compound, symmetry, method, shear modulus [GPa], Young's modulus of elasticity [GPa]
Ni(NO₃)₂, "P-1, triclinic", r2SCAN+U+rVV10, 18, 45
Y₂Ir₃Al₉, "Cmcm, orthorhombic", DFT (r2SCAN), 91, 225
LiAgHgGeSe₄, "I-4, tetragonal", r2SCAN+rVV10, 14, 38
Al₄SnO₈, "P-1, triclinic", DFT (r2SCAN), 79, 203
KSrIrTaO₆, "F-43m, cubic", DFT (r2SCAN), 105, 270
LuWN3, C2/c, DFT (LDA), 48, 119
Sr₇Ag₂₄BeF₄₈, "P1, triclinic", DFT (r2SCAN), 11, 31
KPt3Ga4, P4/mmm, r2SCAN+rVV10, 24, 66
Ca₄Bi₂O, "Pnma, orthorhombic", DFT (r2SCAN), 23, 58
Ti₃MoSiB₇, "Cmcm, orthorhombic", DFT (r2SCAN), 240, 552
K₂Rh₃Te₆, "C2/m, monoclinic", r2SCAN+rVV10, 13, 35
La4Al3O10, I4/mmm, DFT (r2SCAN), 113, 284
Ir₄Zn, "I4/m, tetragonal", DFT (r2SCAN), 155, 398
Lu₂Y₂Ge₃, "I2₁3, cubic", DFT (r2SCAN), 49, 120
Pt₉As₆Te₂, "Fm-3m, cubic", r2SCAN+rVV10, 30, 82
IrPt₃Pb₄, "P2₁/m, monoclinic", DFT (r2SCAN), 40, 107